First-principles data

Task: estimate the r²SCAN+rVV10 result for a (11-20)-oriented Cu3YP2 surface in P-3m1 (slab thickness = 7.9 Å).
Answer: density of states within about 0.2 eV of the Fermi energy 0.102 states/eV per atom

Q: What does GGA-PBEsol give for LaPd2Sb2 in P4/nmm?
A: The density of states within about 0.2 eV of the Fermi energy is 0.364 states/eV per atom.

Q: What does HSE give for the (100) surface of Fe4Pt2Pd2Ni in C2/m (21.5 Å film)?
A: The density of states within about 0.2 eV of the Fermi energy is 0.346 states/eV per atom, the spin polarization around the Fermi energy is -37.35 % and the largest single-site spin moment (m_max) is 3.555 μB.

Task: estimate the GGA-PBEsol result for a (100)-oriented ScLaP surface in I4/mmm (slab thickness = 4.2 Å).
Answer: density of states within about 0.2 eV of the Fermi energy 1.445 states/eV per atom

Q: What does r²SCAN give for a (110)-oriented AgNiMg2 surface in Fm-3m (slab thickness = 11.1 Å)?
A: The density of states within about 0.2 eV of the Fermi energy is 0.430 states/eV per atom.

Task: estimate the GGA-PBEsol result for a (11-20)-oriented ZrHfN surface in P3m1 (slab thickness = 8.1 Å).
Answer: density of states within about 0.2 eV of the Fermi energy 0.711 states/eV per atom

Q: What does r²SCAN give for a (11-20)-oriented InZnAuBa surface in R3m (slab thickness = 4.5 Å)?
A: The density of states within about 0.2 eV of the Fermi energy is 0.580 states/eV per atom.

Task: estimate the r²SCAN result for a (10-10)-oriented ZnMo2 surface in P-3m1 (slab thickness = 15.3 Å).
Answer: density of states within about 0.2 eV of the Fermi energy 0.675 states/eV per atom

Task: estimate the r²SCAN result for a (110)-oriented alpha-iron surface (slab thickness = 9.9 Å).
Answer: density of states within about 0.2 eV of the Fermi energy 0.960 states/eV per atom, spin polarization around the Fermi energy -72.04 %, largest single-site spin moment (m_max) 2.950 μB and orbital contribution to the magnetic moment of the most magnetic element 0.040 μB

Q: What does r²SCAN give for a (110)-oriented Ni2LiSi surface in Fm-3m (slab thickness = 5.8 Å)?
A: The density of states within about 0.2 eV of the Fermi energy is 0.499 states/eV per atom.

Task: estimate the GGA-PBEsol result for the (110) surface of MgGa5 in C2/m (11.0 Å film) (remark: doubtful).
Answer: density of states within about 0.2 eV of the Fermi energy 0.370 states/eV per atom

Task: estimate the HISS result for a (10-10)-oriented GaNi2Ca surface in P63/mmc (slab thickness = 3.5 Å) (remark: doubtful).
Answer: density of states within about 0.2 eV of the Fermi energy 0.569 states/eV per atom

Task: estimate the r²SCAN result for a (100)-oriented CoTi surface in Pnma (slab thickness = 5.2 Å).
Answer: density of states within about 0.2 eV of the Fermi energy 0.696 states/eV per atom

Task: estimate the GGA-PBEsol result for a (110)-oriented AlMoNbTi surface in P4mm (slab thickness = 6.9 Å).
Answer: density of states within about 0.2 eV of the Fermi energy 1.026 states/eV per atom

Q: What does HSE give for a (001)-oriented Bi2SnBa2 surface in Immm (slab thickness = 10.2 Å)?
A: The density of states within about 0.2 eV of the Fermi energy is 0.416 states/eV per atom.

Task: estimate the HSE result for a (100)-oriented AlAu2 surface in Pnma (slab thickness = 13.6 Å) (remark: doubtful).
Answer: density of states within about 0.2 eV of the Fermi energy 0.219 states/eV per atom

Q: What does HSE give for a (10-10)-oriented In3Ir2Ti3 surface in P-62m (slab thickness = 12.6 Å)?
A: The density of states within about 0.2 eV of the Fermi energy is 0.403 states/eV per atom.

Task: estimate the GGA-PBEsol result for CuNi3Ca2Si2 in P3m1.
Answer: density of states within about 0.2 eV of the Fermi energy 0.508 states/eV per atom, isotropic shear modulus μ (Hill approximation) 44.40 GPa, aggregate Young's modulus Y (VRH) 113.3 GPa, stiffness matrix element C11 215.6 GPa, stiffness matrix element C12 77.97 GPa and stiffness matrix element C13 27.39 GPa

Q: What does GGA-PBEsol give for a (100)-oriented AlWO4 surface in Cmmm (slab thickness = 6.3 Å)?
A: The density of states within about 0.2 eV of the Fermi energy is 0.158 states/eV per atom.

Q: What does r²SCAN give for a (001) film of CuZrHfSi4 (thickness t ≈ 7 Å (ordered-cell indices), Au substitution at the outermost Cu sites) (remark: doubtful)?
A: The density of states within about 0.2 eV of the Fermi energy is 0.527 states/eV per atom.

Q: What does r²SCAN+SOC give for ordered In0.5Al0.5Te in R3m?
A: The density of states within about 0.2 eV of the Fermi energy is 0.192 states/eV per atom and the ⟨vF⟩ is 5.679 10⁵ m/s.

Q: What does HSE12s give for the (110) surface of Ta4Rh5In in P4/mmm (6.1 Å film)?
A: The density of states within about 0.2 eV of the Fermi energy is 0.590 states/eV per atom.

Task: estimate the SOGGA result for Pd5Fe in Cmmm.
Answer: density of states within about 0.2 eV of the Fermi energy 0.939 states/eV per atom, spin polarization around the Fermi energy -35.08 % and largest single-site spin moment (m_max) 3.290 μB

Q: What does HSE give for Al5Y4La in P4/mmm?
A: The density of states within about 0.2 eV of the Fermi energy is 0.290 states/eV per atom.